According to DFT-HSE06, Dy4Si3S12 (P21/c) (remark: 4f levels left out) has a calculated band gap of 3.3 eV.
According to DFT-HSE06, C20H26Cl6N6O4Pu (P-1) has a calculated band gap of 2.7 eV.